Al2Pd5Y (I4/mmm, no. 139), (100) facet, 8.2 Å film by PBEsol (remark: doubtful) → density of states within about 0.2 eV of the Fermi energy 0.407 states/eV per atom
Zn3SSeTe (Pm, no. 6), antimony substituting for tellurium (site 1 of 2), 1 in 4 by r2SCAN+D3(BJ) → theoretical maximum gap around the Fermi energy 0.829 eV, theoretical highest occupied to lowest unoccupied eigenvalue gap 0.000 eV
PtRu (P-6m2, no. 187), neutral ruthenium-on-platinum antisite, 36-atom cell by r2SCAN → average outward displacement of the defect's nearest neighbors -0.029 Å, displacement d_max of the most displaced host atom 0.038 Å
Al3Pd2RhZr3 (P-62m, no. 189), (10-10) facet, 6.2 Å film by PET-MAD-S 1.6 (machine-learned potential) → surface energy per unit area 2.05 J m⁻²
NiRh2Ge (Fm-3m, no. 225), (110) facet, 4.2 Å film by r2SCAN → WF 4.70 eV
Hf2O (Pnnm, no. 58), chlorine substituting for oxygen, 1 in 8 by r2SCAN (remark: doubtful) → ΔE_sub 5.03 eV
CuO (P42/mmc, no. 131) by LDA → density of states within about 0.4 eV of the Fermi energy 0.573 states/eV per atom
V3Ti (P4/nmm, no. 129), (101) facet, 8.7 Å film by PBEsol → WF 3.77 eV
RbSbF3Br (P-1, no. 2), (010) facet, 13.6 Å film by PBEsol → VBM depth below vacuum 5.97 eV
Pt3VS4Se4 (Pm, no. 6), sheet, 1 layer by rVV10 (remark: doubtful) → VBM depth below vacuum 5.42 eV
Ga2CuTe4 (I-42m, no. 121), (101) facet, 5.2 Å film by r2SCAN+D4+SOC → WF 5.35 eV
CaLaAsSe (R3m), neutral Ca vacancy, 28-atom cell, from the pure elements by SevenNet-0 (machine-learned potential) → E_f 3.92 eV
MoO2 (Fm-3m, no. 225), (110) facet, 8.7 Å film by PBEsol (remark: doubtful: two programs disagree under PBEsol) → surface energy per unit area 1.71 J m⁻²
Ni8Pt2Fe (C2/m, no. 12), (100) facet, 6.2 Å film by HISS (remark: doubtful: the cells may be in different spin or electronic states, so their differences needn't come from the stated change) → net magnetization 1.02 μB/atom
β-CdUO4, (010) facet, 7.1 Å film by HSE06 → surface energy per unit area 0.32 J m⁻²
SrCsBr3 (R-3, no. 148) by PBEsol → theoretical band gap 4.53 eV
BaNi3 (R-3m), (11-20) surface, 12.2 Å film by HSE06 (remark: doubtful: it includes the strain energy of another functional's geometry) → surface energy per unit area 1.09 J m⁻²
Pt2ScLa2 (P4/mbm, no. 127) by HSE06 → density of states within about 0.4 eV of the Fermi energy 0.826 states/eV per atom
La2Ir2Pt2P3 (I-4m2), (100) surface, 4.1 Å film by r2SCAN+SOC → WF 4.14 eV
Mn2Mg2Te3Se (Fmm2, no. 42) by CAM-B3LYP (remark: not the ground state) → maximum site-projected spin moment 4.480 Bohr magnetons
Ni3Mg2As (P63/mmc, no. 194) by HSE06 → density of states within about 0.4 eV of the Fermi energy 0.363 states/eV per atom
Ni3MnMg2 (P63/mmc, no. 194), (10-10) facet, 8.4 Å film by PBEsol → ⟨dNN⟩ 2.469 Å, film thickness measured between the outermost atomic centers 7.025 Å, separation of the closest pair of atoms 2.300 Å
Ni2PtCo4 (Cm, no. 8) by r2SCAN → lattice parameter a 4.432 Å, lattice parameter b 2.556 Å, unit-cell edge length c 14.43 Å, calculated density 11.20 g/cc, ⟨dNN⟩ 2.472 Å, mean nearest-neighbour (NN) distance of platinum for a coordination number of 12 2.617 Å
Hf5Si3 (P63/mcm, no. 193), cobalt substituting for silicon, 1 in 12 by HSE06 → ΔE_sub 2.83 eV